- Ti2AlC [P63/mmc], MAX-phase structure, in tension along [2-1-10], other stresses relaxed: RPBE (remark: the same calculation in r2SCAN missed its lab check) ideal tensile strength (first peak of the true stress) 29.8 GPa
- Mo [Im-3m, cubic], ordered alloy formed by replacing 1 out of every 16 Mo atoms with Ta, Mo₁₅Ta cell in Pm-3m, no net charge, uniaxial-stress tension in [100], other stress components zero: r2SCAN meta-GGA (remark: not checked against measurements; earlier instabilities weren't tested) ideal tensile strength (first peak of the true stress) 31.2 GPa, engineering tensile strain at the peak stress 13.4 %
- Ge [Fd-3m, cubic], ordered alloy formed by replacing 1 out of every 16 Ge atoms with Zn, neutral Ge₁₅Zn supercell, space group F-43m, uniaxial tension along [111], all other stress components relaxed: RPBE (remark: not checked against measurements; earlier instabilities weren't tested) ideal tensile strength (first peak of the true stress) 10.2 GPa, engineering tensile strain at the peak stress 17.5 %, change in the ideal tensile strength from the pure host's -6.0 %
- Cu [Fm-3m, cubic], ordered alloy formed by replacing 1 out of every 16 Cu atoms with Li, Cu₁₅Li (neutral, Im-3m), loaded in tension along [110] with the transverse and shear stresses relaxed: r2SCAN meta-GGA (remark: not checked against measurements; earlier instabilities weren't tested) ideal tensile strength (first peak of the true stress) 5.05 GPa, engineering tensile strain at the peak stress 7.5 %, change in the ideal tensile strength from the pure host's -7.1 %
- GaAs [F-43m, cubic], ordered alloy formed by replacing 1 out of every 8 As atoms with Bi, neutral Ga₈As₇Bi supercell, space group F-43m, uniaxial tension along [111], all other stress components relaxed: RPBE (remark: not checked against measurements; earlier instabilities weren't tested) ideal tensile strength (first peak of the true stress) 8.25 GPa, engineering tensile strain at the peak stress 13.6 %, change in the ideal tensile strength from the pure host's -13.7 %
- CuZn [Pm-3m, cubic], [100] tensile deformation with full transverse and shear relaxation: RPBE (remark: the same calculation in r2SCAN missed its lab check; so low a stress is rough, and there may be a later peak) ideal tensile strength (first peak of the true stress) 0.46 GPa
- NbN [Fm-3m, cubic], uniaxial tension along [111] superimposed on a constant hydrostatic pressure of 8 GPa, other stress components relaxed, stress and strain relative to the hydrostatic state: r2SCAN meta-GGA (remark: not checked against measurements; in r2SCAN the structure is unstable, or nearly so, even before it's strained; another distortion may set in much earlier; earlier instabilities weren't tested) ideal tensile strength (first peak of the true stress) 111.5 GPa, engineering tensile strain at the peak stress 55 %
- CdTe [F-43m], in tension along [210], other stresses relaxed: RPBE (remark: the same calculation in r2SCAN missed its lab check) ideal tensile strength (first peak of the true stress) 4.91 GPa
- WSi₂ [I4/mmm, tetragonal], C11b crystal, stretched in the [111] direction, cell otherwise free to relax: DFT (PBEsol) (remark: the same calculation in r2SCAN missed its lab check; in r2SCAN an instability sets in before the peak) ideal tensile strength (first peak of the true stress) 40.4 GPa
- interstitial C at the Σ7 (321)[-111] symmetric tilt grain boundary in bcc W, 1 C per 0.38 nm² of GB, tension ⊥ GB, 0 K, fixed lateral cell, 60-site bicrystal, min. lateral size 5.5 Å, GB–GB distance 13 Å: r2SCAN meta-GGA (remark: not checked against measurements; usually a few % past an instability) ideal tensile strength (the highest normal stress) 33.6 GPa
- ZrN [Fm-3m, cubic], stretched along [111] with all other stress components relaxed to a constant 2 GPa hydrostatic tension, stress and strain in excess of their hydrostatic values: DFT (PBEsol) (remark: not checked against measurements; in r2SCAN an instability sets in before the peak) ideal tensile strength (first peak of the true stress) 90.5 GPa, engineering tensile strain at the peak stress 42.5 %
- ZnS [F-43m, cubic], [100] tensile deformation with full transverse and shear relaxation: DFT (PBEsol) (remark: the same calculation in r2SCAN missed its lab check; in r2SCAN an instability sets in before the peak) ideal tensile strength (first peak of the true stress) 30.2 GPa
- HfB₂ [P6/mmm, hexagonal], AlB₂-type, uniaxial tension along [2-1-10], other stress components relaxed: RPBE (remark: the same calculation in r2SCAN missed its lab check; in r2SCAN an instability sets in before the peak) ideal tensile strength (first peak of the true stress) 57.5 GPa
- Ti₂AlN [P6₃/mmc, hexagonal], Mn+1AXn (MAX) phase, pulled along [10-10], remaining stress components fully relaxed: r2SCAN meta-GGA (remark: this method missed its lab check) ideal tensile strength (first peak of the true stress) 25.8 GPa, ratio of the ideal strength to the Young's modulus 0.085
- Ru [Fm-3m, cubic], [211] tensile deformation with full transverse and shear relaxation: DFT (PBEsol) (remark: the same calculation in r2SCAN missed its lab check; in r2SCAN an instability sets in before the peak) ideal tensile strength (first peak of the true stress) 49.1 GPa
- ZrAl₃ [I4/mmm, tetragonal], D0₂₃ structure, uniaxial tension along [100], all other stresses relaxed: DFT (PBEsol) (remark: the same calculation in r2SCAN missed its lab check; in r2SCAN an instability sets in before the peak) ideal tensile strength (first peak of the true stress) 20.7 GPa